the (21-30) 180° domain wall in wurtzite ZnO (an IDB* broken by a kink at every 2.5 cells, which steps forward by shifting these kinks along, with both directions across the polar axis strained by +1%) was studied in r2SCAN+rVV10 (remark: this method missed its lab check), where its domain-wall expansion (wall-normal) equals 7 pm.